## Sc2Zr2Ag (I4/mmm), (110) surface, 4.5 Å film
DFT-PBEsol results
work function: 3.58 eV

## CaGe2PtZn (I-4m2, tetragonal), Cd atom occupying a Ca lattice site (CdCa), 1 in every 5 substituted
DFT (r2SCAN) results
substitution energy: 2.90 eV

## CuGaY4Zn2 (R-3m, rhombohedral), (11-20) facet, slab thickness = 9.9 Å
DFT (r2SCAN) results
mean distance to the nearest neighbour: 2.963 Å
distance between the film's outermost nuclei: 7.587 Å
shortest distance between two atoms: 2.806 Å

## CoO (P6_3mc, hexagonal), (10-10) facet, slab thickness = 11.7 Å
DFT-PBEsol results
remark: not the ground state; doubtful
net magnetic moment: 0.62 μB/atom

## BeO (F-43m, cubic)
DFT (r2SCAN) results
lattice constant a: 3.796 Å

## Mg2Sn5 (P4/mbm), (100) surface, 15.6 Å film
hybrid DFT (HSE06) results
calculated band gap: 0.00 eV

## PdTe4Y5 (I4/m, tetragonal)
DFT (r2SCAN) results
lattice constant a: 9.660 Å
lattice constant c: 6.157 Å
density: 6.135 g/cm³
mean distance to the nearest neighbour: 2.928 Å
shortest distance between two atoms: 2.765 Å

## Sb5Ti10V (C2, monoclinic), neutral Ti vacancy (Vac_Ti) (15-fold site), 32-site supercell
DFT (r2SCAN) results
mean outward shift of the defect site's first shell of neighbours: 0.017 Å
largest shift of a host atom: 0.110 Å